Within r²SCAN, tetragonal VCr2 (#139) is found to have a minimum Cr–Cr interatomic distance of 2.53 Å and a first-neighbor distance r(V–Cr) of 2.56 Å. Sc3Pd4Sn (P4/mmm) was studied in r²SCAN, where its first-neighbor distance r(Sc–Pd) equals 2.81 Å and its first-neighbor distance r(Pd–Sn) equals 2.88 Å. Within r²SCAN, ZrCo2Pd (P4/mmm) is found to have a minimum Co–Co interatomic distance of 2.70 Å and a first-neighbor distance r(Zr–Pd) of 2.70 Å. Within r²SCAN, orthorhombic Ni3VTe2S2 (#35) is found to have a first-neighbor distance r(V–S) of 2.19 Å, a first-neighbor distance r(Ni–S) of 2.22 Å and a first-neighbor distance r(Ni–Te) of 2.51 Å. Within r²SCAN, orthorhombic MnRuAs (#62) is found to have a first-neighbor distance r(Ru–As) of 2.39 Å and a first-neighbor distance r(Mn–As) of 2.72 Å. LiLaNiSn (F-43m) was studied in r²SCAN, where its first-neighbor distance r(Li–La) equals 2.94 Å and its first-neighbor distance r(Ni–Sn) equals 2.94 Å. Within r²SCAN, orthorhombic Zr2Ti (#62) is found to have a first-neighbor distance r(Zr–Ti) of 2.87 Å. Within r²SCAN, orthorhombic LiCaHg (#63) is found to have a first-neighbor distance r(Li–Hg) of 2.88 Å and a first-neighbor distance r(Ca–Hg) of 3.21 Å. Within r²SCAN, tetragonal LaTiTaGe2 (#119) is found to have a first-neighbor distance r(Ta–Ge) of 2.66 Å, a first-neighbor distance r(Ti–Ge) of 2.66 Å and a first-neighbor distance r(La–Ge) of 3.22 Å. Within r²SCAN, tetragonal CaLaIn2 (#139) is found to have a minimum In–In interatomic distance of 3.06 Å, a first-neighbor distance r(Ca–In) of 3.43 Å and a first-neighbor distance r(La–In) of 3.43 Å. trigonal BaLaIO6 (#149) was studied in r²SCAN, where its first-neighbor distance r(I–O) equals 1.89 Å, its first-neighbor distance r(La–O) equals 2.41 Å and its first-neighbor distance r(Ba–O) equals 2.74 Å. monoclinic IrBiAs (#14) was studied in r²SCAN, where its first-neighbor distance r(Ir–As) equals 2.45 Å and its first-neighbor distance r(Ir–Bi) equals 2.76 Å.